DFT results

compound  system  functional  remark  electron affinity [eV]
molybdenum ditelluride  ultrathin sheet, two layers, turned 180°, Te over a hollow  LDA  -  4.05
BiSbSe3  ultrathin sheet, two layers, parallel, Se over Sb  r2SCAN+D3(BJ)  doubtful  4.86
gallium selenide  ultrathin sheet, two layers, turned 180°, Se over Ga  LDA  -  4.12
GeSSe  ultrathin sheet, two layers, turned 180°, Se over S  HSE03  doubtful: the step to a band edge, which was taken from another method's bands, may not hold here  5.98
cadmium chloride  ultrathin sheet, two layers, turned 180°, Cl over Cl  SCAN  -  4.00
BiSbS3  sheet, two layers, parallel, S over Bi  LDA  doubtful  5.35
InSbSeTe2  ultrathin sheet, two layers, turned 180°, Te over Se  HSE06@PBE  doubtful  4.96
SiSSe  ultrathin sheet, two layers, turned 180°, Se over Si  r2SCAN+D3(BJ)  doubtful  5.55
Bi2SeTe2  ultrathin sheet  LDA  doubtful  4.88
GeBiSbTe4  sheet, two layers, turned 180°, Te over a deeper Te  rev-vdW-DF2  doubtful  5.35
WSSe  ultrathin sheet, two layers, parallel, S over W  PBE+D3(BJ)  doubtful  3.27
lead chloride  ultrathin sheet, two layers, parallel, Cl over a deeper Cl  rev-vdW-DF2  -  4.56
BiSbSe2Te  ultrathin sheet, two layers, turned 180°, Se over Sb  r2SCAN+D3(BJ)  -  4.58
indium monoselenide  ultrathin sheet  PBE+D3  -  4.35
tungsten disulfide  ultrathin sheet, two layers, turned 180°, S over a hollow  PBEsol  -  3.92
LuTlPI  sheet, two layers, parallel, Tl over Lu  rVV10  doubtful  4.05